Calculated properties

gaseous OsO2Cl2, name: dichlorodioxoosmium
functional: G0W0@ωB97X-D3(BJ)//ωB97X-D3(BJ)
remark: not checked against measurements
IE of occupied level 1, numbered from the top with degenerate levels merged: 9.9 eV
IE of occupied level 2, numbered from the top with degenerate levels merged: 11.9 eV
IE of occupied level 3, numbered from the top with degenerate levels merged: 12.2 eV
IE of occupied level 4, numbered from the top with degenerate levels merged: 12.6 eV
IE of occupied level 5, numbered from the top with degenerate levels merged: 13.4 eV
IE of occupied level 6, numbered from the top with degenerate levels merged: 13.5 eV

CoH(PF₃)₄(g) + 4 SiH₃Cl(g) = CoSi₂(s) + 4 PF₃(g) + 2 SiCl₂(g) + (13/2) H₂(g)
functional: rev-vdW-DF2
remark: this method missed its lab check, putting depositions too far uphill
electronic contribution to the reaction energy: 2.92 eV
Gibbs free energy of reaction at 200 °C and 1 bar partial pressure of each gas: -2.42 eV
Gibbs free energy of reaction at 300 °C and 1 bar partial pressure of each gas: -3.41 eV
Gibbs free energy of reaction at 400 °C and 1 bar partial pressure of each gas: -4.40 eV

carborundum (P6₃mc), polytype 6H, tensile axis [101̄0], other σij = 0
functional: r2SCAN
true axial stress σt under 15% tensile strain: 51.6 GPa
true axial stress σt under 17.5% tensile strain: 52.7 GPa
true axial stress σt under 18.8% tensile strain: 51.5 GPa
true axial stress σt under 20% tensile strain: 49.0 GPa

dissociation of adsorbed HCOOH into adsorbed CHOH and O on C₂H₅-precovered Ru(101̄5) (5.9 C₂H₅ per nm²), A = 1.35 nm²
functional: harmonic transition-state theory on optB88-vdW//rev-vdW-DF2
remark: the same calculation in rev-vdW-DF2 missed its lab check on clean surfaces' barriers; the layer rearranges into a higher form than its reference, and a lower one may exist; the layer rearranges into a lower form than its reference; the layer has a lower arrangement that the search missed; the search may have missed a lower arrangement of the layer
log10 kb (s⁻¹ per site, unit coverages) at 300 °C: -1.4

α-cristobalite SiO₂(101) with a single-silanol density of 4.9 nm⁻², reaction O-SiH(NMe2)2* + H2O → O-Si(NMe2)2(OH)* + H2 (co-reactant's ligand exchange; following O-H* + SiH(NMe2)3 → O-SiH(NMe2)2* + HNMe2; the grafted Si is bonded to one O of the surface), simulation cell of area 1.63 nm²
functional: HSE06-D3(BJ)//r2SCAN+rVV10 with a ωB97M-V cluster correction
remark: r2SCAN+rVV10 missed its lab check on barriers; a higher saddle may lie on the way
ΔE‡ relative to the adsorbed reactants: 1.95 eV
ETS relative to the separated reactants: 1.26 eV
Ea,rev (from adsorbed products): 1.94 eV

moly disilicide (I4/mmm), point defect K_{Si}
functional: RPBE on r2SCAN geometries
remark: not checked against measurements; may not be converged with the cell's size
heat of solution of potassium (references: bulk K and bulk Si): 6.71 eV

amorphous GaZnO_x (Ga/Zn = 2/1), O atom (bonded to 2 Ga and 1 Zn; 3.44 Å from the defect) at interstitial H (charge +1; as a hydroxyl; nearest metals Ga at 2.3 Å, Ga at 2.6 Å, Ga at 2.7 Å, Ga at 3.1 Å and Ga at 3.3 Å)
functional: LAK on r2SCAN geometries
remark: such values missed their lab check; a learned potential made the glass; includes a lasting rearrangement of the glass
¹⁷O NMR quadrupolar coupling parameter C_Q: 6.24 MHz

reaction Hf(N(CH3)2)Cp(NH)* + H* → HfCp(NH)* + HN(CH3)2* on Hf/N-terminated HfN(100)
functional: harmonic transition-state theory on optB88-vdW//rev-vdW-DF2
remark: the same calculation in rev-vdW-DF2 missed its lab check on barriers
log10 kb (s⁻¹ per site, unit coverages) at 300 °C: 8.2

YAl3N4 (Cm), Bi on Al's site, an ordered alloy, on the 2a site with 4 N neighbours at a mean 1.96 Å, with the pure elements as reservoirs
functional: r2SCAN with HSE06 band edges
remark: not checked against measurements
formation energy with the Fermi level at midgap: 5.04 eV
preferred defect charge q with the electron chemical potential at mid-gap: 0.00 e

diamond cubic Si (Fd-3m), Au on Si's site next to interstitial Mn, net spin 3 μB at charge +1 and 4 μB at charge 0
functional: HSE06
remark: may be a broken-symmetry spin state
trap level Et − Ev (1+/0): 0.46 eV
trap depth Ec − Et (1+/0): 0.68 eV

non-polar orthorhombic (Pbcn) HfO2 with La on 6.25% of the cation sites and Ta on 6.25% of the cation sites, clamped to the polar phase's (001) plane at -2% biaxial strain, in its own lowest orientation, one quasi-random Hf28La2Ta2O64 cell
functional: PBEsol
remark: not checked against measurements
energy relative to the polar o-phase (Pca2_1) film: 13.2 meV per formula unit

gaseous Co(CO)2(NO)(SMe2), name: dicarbonyl(dimethyl sulfide)(nitrosyl)cobalt
functional: binary-encounter-Bethe (BEB) theory on G0W0 levels//ωB97X-D3(BJ)
remark: not checked against measurements; spin-contaminated
electron-impact TICS at 50 eV: 20.7 Å²
electron-impact TICS at 70 eV: 22.7 Å²
electron-impact TICS at 100 eV: 23.0 Å²
electron-impact TICS at 200 eV: 19.6 Å²
electron-impact TICS at 500 eV: 12.3 Å²
electron-impact TICS at 1000 eV: 7.71 Å²

B₂H₆ on hydroxylated monoclinic HfO₂(001) with 7.6 bridging OH per nm², coverage 0.95 per nm², reacted: 1 of its B on 1 O, 1 of its H on 1 Hf, rearranged, and in the adsorbate 1 B-H bond opened
functional: HSE06-D3//r2SCAN+rVV10
remark: not checked against measurements; other products may be lower
adsorption energy with surface reaction, referenced to the gas-phase molecule (exothermic negative): -1.17 eV

isolated slab with 6 metal-atom layers built from bulk P42/nmc HfO₂ in the (101) orientation, indexed on a 3.6 × 3.6 × 5.2 Å cell, with 2 H2O taken up on each face, doped with 1 La for Hf and 1 interstitial H per 45 Å² cell, dopants in the second cation layer at the face with the lower vacuum level before doping
functional: r2SCAN on r2SCAN+rVV10 geometries
remark: not checked against measurements; the doped film is only metastable; sensitive to the arrangement of H
change in vacuum level difference upon doping (initially higher-E_vac face minus initially lower-E_vac face): 0.86 eV

trimolybdenum silicide (Pm3̄n), one Br atom captured by the Mo monovacancy, Br coordinated by 6 Mo and 3 Si
functional: r2SCAN
remark: not checked against measurements; the small cell strains the interstitial, raising its energy
interstitial Br–vacancy binding energy without zero-point correction (positive = attractive): 7.27 eV
vacancy trapping energy of interstitial bromine with zero-point correction (positive when trapping is favorable): 7.29 eV

amorphous Al₂O₃ with 7.2 F atoms/nm², C atom (bonded to 2 F and C; C-F 1.30 Å, C-C 1.33 Å) of intact adsorbed hexafluorobutadiene, surface concentration Γ = 0.90 nm⁻²
functional: r2SCAN on r2SCAN+rVV10 geometries
remark: one small patch, and a learned potential made the glass; the surface is metastable, as it has a lower form
net Bader charge of the carbon atom in the ground state: 1.17 e
Bader atomic charge q(C) in the core-hole final state, hole charge counted: 0.32 e
ΔN_Bader of the adsorbate (core-hole state minus ground state, overestimates charge transfer): 0.07

body-centered cubic elemental tantalum, (Cr_{Ta}–V_{Ta}) defect complex, minimum-energy geometry along the jump path
functional: r2SCAN
remark: the same calculation in PBEsol missed its lab check
defect relaxation volume: -14.8 Å^3

sinoite (disilicon dinitride oxide), point defect Cr_{Si}, charge -1, spin 3/2, about C1 symmetry, nucleus: Si with 1 O at 1.63 Å and 3 N at 1.67 to 1.74 Å, 3.06 Å from the atom with the most spin
functional: PBEsol on HSE06 geometries
Voronoi spin population of the atom: 0.011 electrons

bare (110) face of GaAs, surface As atom (bonded to 3 Ga and As; 0.2 Å below the adsorbate-free surface's top heavy atom) beside reacted SF6 (split into F3S (with no bond to the surface) and 3 × F (on Ga)), surface concentration Γ = 0.74 nm⁻²
functional: HSE06 ΔSCF on r2SCAN+rVV10 geometries
remark: its lab check passed, but had no case like this; its calibration, in a metal, may not carry over; other products may be lower
As 3d5/2 BE (vs. E_vac of the adsorbate-free surface, one-point calibration to experiment): 46.02 eV

clean β-Si₃N₄(0001) slab, C atom (bonded to 3 H and Si; one of 3 alike) of intact adsorbed SiMe4, surface concentration Γ = 0.67 nm⁻²
functional: r2SCAN on r2SCAN+rVV10 geometries
remark: the surface is metastable, as it has a lower form; at best metastable, as a reacted form is lower
net Bader charge of the carbon atom in the ground state: -0.78 e
Bader atomic charge q(C) in the core-hole final state, hole charge counted: -1.40 e
ΔN_Bader of the adsorbate (core-hole state minus ground state, overestimates charge transfer): 0.10
highest minus lowest initial-state C 1s core-level shift (CLS) among like atoms: 0.38 eV

AlI adsorbed on Al/Co-terminated CoAl(110) precovered with 6.6 O per nm², 0.91 nm² cell
functional: rev-vdW-DF2
remark: this method missed its lab check on clean surfaces
adsorbate binding energy (negative = attractive): -3.75 eV
ΔE_ads relative to the clean surface (positive = weaker adsorption): -0.68 eV

amorphous InGaO_x (In/Ga = 1/5), In atom (neighbours O at 2.08, 2.12, 2.13, 2.17, 2.23 and 2.35 Å; nearest metal Ga at 2.90 Å; 2.51 Å from the defect) at interstitial H (charge +1; as a hydroxyl; nearest metals Ga at 2.4 Å, Ga at 2.5 Å, In at 2.5 Å, Ga at 2.7 Å and Ga at 3.3 Å)
functional: LAK ΔSCF on r2SCAN geometries
remark: not checked against measurements; a learned potential made the glass; without the cell's charged background, about 0.2 eV higher per unit of positive charge
In 3d core-level shift (CLS) from the mean In binding energy in the pristine film: 0.02 eV

a-HfO₂/a-In₂O₃ stack, O vacancy (charge +2; 2.6 Å into the amorphous In2O3 from the interface; nearest its centre are O at 2.0 Å, In at 2.1 Å and O at 2.3 Å) in a stack
functional: PBEsol on HSE06 geometries
remark: atoms' shifts narrowly missed their lab check; one small model of the interface; includes a wider rearrangement of the stack
defect-induced initial-state O 1s core-level shift for one atom 2.0 Å from the defect center: 0.76 eV
defect-induced initial-state In 3d core-level shift for one atom 2.1 Å from the defect center: 0.47 eV
mean defect-induced chemical shift of the oxygen 1s binding energy (initial state, 2 atoms at 2.3 Å from the defect centre): 0.53 eV
defect-induced initial-state In 3d core-level shift for one atom 2.3 Å from the defect center: 0.51 eV
defect-induced initial-state In 3d core-level shift for one atom 2.4 Å from the defect center: 0.32 eV
defect-induced ΔEB(O 1s) (initial state, one atom 2.5 Å from the defect center, lower of 2 distinct values there): 0.44 eV

rhenium (P6₃/mmc), point defect Li_{Re}
functional: r2SCAN
Li Bader charge: 0.82 e
μ(Li): 0 Bohr magnetons
defect relaxation volume: -2.2 Å^3
d_min(Li-Re): 2.73 angstrom